Computed values

formula	system	functional	remark	electron barrier height for polarization directed away from the interface [eV]	Φ_n (P pointing toward the interface) [eV]	Schottky barrier for holes Φ_Bp (P away from the contact) [eV]	p-type Schottky barrier with polarisation pointing towards the interface [eV]
a shorted capacitor of polar (Pca21) Hf0.5Zr0.5O2 (001) between Ta-ended TaN(111) electrodes	8 cation planes thick, ordered alloy, rock-salt TaN strained to fit the film, abrupt single-domain model, polarization counted from cubic fluorite, with 1/2 O removed and 1/2 F added for each outermost cation at its top interface, polarized away from the top interface	RPBE on r2SCAN+rVV10 geometries	the same calculation in HSE06 missed its lab check	1.04	1.58	3.13	2.60
orthorhombic (Pca2_1) Hf0.5Zr0.5O2(001) ferroelectric capacitor with Mo(110) electrodes at zero bias	8 cation planes thick, ordered alloy, bcc Mo strained to fit the film, abrupt single-domain model, polarization counted from cubic fluorite, with Sr in place of all the outermost cations and 1 O removed for each outermost cation at its top interface, polarized away from the top interface	PBEsol on r2SCAN+rVV10 geometries	the same calculation in HSE06 missed its lab check	1.97	1.28	2.07	2.77